{"formula": "Rb2 Se5 V1", "sg": "C2", "xc": "r2SCAN+rVV10", "effective mass of electrons [mₑ]": 0.39}
{"formula": "Rb2NbO2F3", "sg": "Pnma", "xc": "r²SCAN", "effective mass of electrons [mₑ]": 1.50}